Simulation summary

Formula & Space group & System & Functional & Remark & Result \\
\hline
α-Al2O3 & R-3c, No. 167 & Ta_{Al}, in the q = +2 charge state & r2SCAN meta-GGA & such values missed their lab check, which had only other elements & initial-state Al 2p binding-energy shift from the perfect crystal (one atom 2.8 Å from the defect's centre) 1.12 eV; initial-state Al 2p binding-energy shift from the perfect crystal (mean over 3 atoms 2.9 Å from the defect's centre) 0.99 eV; initial-state Al 2p binding-energy shift from the perfect crystal (mean over 2 atoms 3.3 Å from the defect's centre) 0.80 eV \\
AlN & - & nearest-neighbor O_{N}–O_{N} pair, in the q = -2 charge state & r2SCAN meta-GGA & such values missed their lab check, which had only other elements & initial-state Al 2p binding-energy shift from the perfect crystal (one atom 1.7 Å from the defect's centre) -1.98 eV; initial-state Al 2p binding-energy shift from the perfect crystal (one atom 2.0 Å from the defect's centre) -0.76 eV; initial-state Al 2p binding-energy shift from the perfect crystal (one atom 2.2 Å from the defect's centre) -0.99 eV; initial-state Al 2p binding-energy shift from the perfect crystal (one atom 2.4 Å from the defect's centre) -0.57 eV; initial-state Al 2p binding-energy shift from the perfect crystal (one atom 2.6 Å from the defect's centre) -1.07 eV; initial-state Al 2p binding-energy shift from the perfect crystal (one atom 3.3 Å from the defect's centre) -0.71 eV \\